Simulation summary

compound & symmetry & case & theory & tensile modulus at low strain [GPa] \\
\hline
cubic CdSe & F-43m & under uniaxial tension along [111], all other stress components relaxed & r2SCAN & 59 \\
hexagonal Pd$_2$Si & P-62m & structure type Fe$_2$P, tensile axis ∥ [0001], other σ$_{ij}$ = 0 & r2SCAN & 70 \\